Calculated properties

formula  space group  functional  cell volume per atom [Å³/atom]
Cd4N3  I4/mmm  PBEsol  14.6
Sc2Ti2O7  Fd-3m  PET-MAD-S 1.6 (machine-learned potential)  10.7